## B6P4SbAs [C222]
DFT (PBEsol) results
ρ_calc: 4.156 g/cm³
mean nearest-neighbor separation: 2.001 Å
a-axis lattice constant: 4.677 Å
b: 14.08 Å
length of lattice vector c: 4.677 Å
mean separation ⟨d⟩ between arsenic and its 4 closest neighbors: 2.054 Å

## M′-NdTaO4
DFT (PBEsol) results
magnetic moment: 0.50 μ_B/atom